DFT results

Compound; Functional; Formation energy [eV/atom]
perovskite SmCrO3; r2SCAN; -3.2